intermediate of the gas-phase ligand exchange Cu(acac)2 + AlH(CH3)2 → CuH(acac) + Al(acac)(CH3)2, doublet, with both the old and the new bonds; acac: acetylacetonate by ωB97X-D3(BJ) → Cu-O distance (bond that the reaction breaks) 1.98 Å, Cu-O Mayer bond order (bond that the reaction breaks) 0.54, Al-H distance (bond that the reaction breaks) 1.73 Å, Al-H Mayer bond order (bond that the reaction breaks) 0.42, Cu-H distance (bond that the reaction forms) 1.64 Å, Cu-H Mayer bond order (bond that the reaction forms) 0.55
gaseous Cu(OEt)⁺, doublet, cation of: ethoxocopper by ωB97X-D3(BJ) → Cu-O distance 1.884 Å
the gas-phase ligand exchange Cu(acac)2 + Zn(C2H5)2 → Cu(C2H5)(acac) + Zn(C2H5)(acac), acac: acetylacetonate by ωB97X-D3(BJ) → Cu-O distance (reacting bond in the first reactant) 1.92 Å, Cu-O Mayer bond order (reacting bond in the first reactant) 1.16, Hirshfeld charge on the Cu in the first reactant 0.65 e, Zn-C distance (reacting bond in the second reactant) 1.96 Å, Zn-C Mayer bond order (reacting bond in the second reactant) 0.97, Hirshfeld charge on the Zn in the second reactant 0.48 e
gaseous Cu(O2CH), name: (formato)copper by ωB97X-D3(BJ) → Cu-O distance (center to ligand) 2.084 Å, O-Cu-O angle 64 degrees
gaseous Cu(OH)2⁺, triplet, cation of: dihydroxocopper by ωB97X-D3(BJ) → Cu-O distance (center to ligand) 1.789 Å, O-Cu-O angle 178 degrees